DFT results

Within PBEsol, MgPb4TeSe4 (I4/m, tetragonal) is found to have a CBM effective mass of 0.17 m₀. Within r2SCAN, Pd2TiO6 (P-31m, trigonal) is found to have a CBM effective mass of 0.66 m₀. Sr3Zn2O5 (Immm) was studied in vdW-DF2, where its CBM effective mass equals 0.31 m₀. Within PBEsol, ScBiS3 (P21/m, monoclinic) (remark: doubtful) is found to have a CBM effective mass of 1.21 m₀. Within MGGAC, Sc2InYN4 (P4mm) is found to have a CBM effective mass of 0.33 m₀. Within HLE16, SnPbCdS3 (Pmn21, orthorhombic) (remark: doubtful) is found to have a CBM effective mass of 0.32 m₀. YLuInF7 (Amm2) was studied in r2SCAN, where its CBM effective mass equals 1.01 m₀. Pb3Sn2Se6 (C2, monoclinic) was studied in HSE03, where its CBM effective mass equals 0.41 m₀. Within HSE06, Al2Ga2PSb3 (P3m1, trigonal) is found to have a CBM effective mass of 0.12 m₀. Within PBEsol, Ge5SSe3Te (R3m, rhombohedral) (remark: doubtful: it relaxed to a cell whose proportions differ from the given one's by over 8%) is found to have a CBM effective mass of 0.14 m₀. Within r2SCAN, MgAgAsO4 (Cmcm) is found to have a CBM effective mass of 0.34 m₀. AgLiCdSiS4 (I-4) was studied in PBEsol, where its CBM effective mass equals 0.25 m₀. Within r2SCAN, AlGa4Sb4As (Imm2, orthorhombic) (remark: doubtful) is found to have a CBM effective mass of 0.15 m₀. Ta2SrPb3O9 (P63/m, hexagonal) was studied in r2SCAN, where its CBM effective mass equals 2.78 m₀. Within LDA, Sc2Au2SeS3 (Cm, monoclinic) is found to have a CBM effective mass of 1.05 m₀. CdAg2GeS2Te2 (C2, monoclinic) was studied in SOGGA (remark: doubtful: the gap is so narrow that the bands may be inverted), where its CBM effective mass equals 0.07 m₀. Within HSE06, Y3GaAlN5 (R3m) is found to have a CBM effective mass of 0.24 m₀. Within PBEsol, ordered Zr0.75Ti0.25Se2 (Cm, monoclinic) (remark: doubtful: the gap is so narrow that the bands may be inverted) is found to have a CBM effective mass of 0.31 m₀. Within r2SCAN+D3(BJ), ordered HfSe1.5S0.5 (P-3m1, trigonal) is found to have a CBM effective mass of 0.48 m₀. ZrHfLu2N2O4 (C2, monoclinic) was studied in r2SCAN, where its CBM effective mass equals 0.58 m₀. Within r2SCAN+D4, CaSr2SbBr2Cl (P4/mmm, tetragonal) is found to have a CBM effective mass of 0.42 m₀. Within r2SCAN, KAgZn3O4 (Cm) is found to have a CBM effective mass of 0.26 m₀. Within r2SCAN, K2CsF3 (P-3m1, trigonal) is found to have a CBM effective mass of 0.47 m₀. Within vdW-DF-cx, Li2NaAs (Fm-3m, cubic) is found to have a CBM effective mass of 0.29 m₀.